Calculated properties

PW91 run on LiMgPt4 (space group P-6), +1.2% biaxial strain in the (0001) plane finished: atomic volume = 16 Å³ per atom